| Formula | Space group | Theory | C_abs/V of a small sphere in water (400–700 nm) [μm²/μm³] | C_abs/V of a small sphere in water (700–1350 nm) [μm²/μm³] |
|---|---|---|---|---|
| NbRu6Ga5 | Cmmm, orthorhombic | r²SCAN | 9.0 | 8.5 |